Calculated properties

CsCuFe2Cl8 (C2/m) by r2SCAN+U+rVV10 => electron DOS mass mde 8.4 m_e, Nc at room temperature 6.1e+20 cm⁻³, gap to the next-higher conduction band in the same spin channel 0.04 eV, hole effective mass mp* 7.1 m_e, effective hole mass for density of states calculations 7.7 m_e, valence-band effective DOS at room temperature 5.3e+20 cm⁻³
rhombohedral Sc₃VO₆ (#148) by r2SCAN+U => electron DOS mass mde 11 m_e, Nc at room temperature 8.8e+20 cm⁻³, gap to the next-higher conduction band in the same spin channel 0.11 eV, absolute energy difference between the majority- and minority-spin conduction band edges 1.02 eV, hole effective mass mp* 10 m_e, effective hole mass for density of states calculations 10 m_e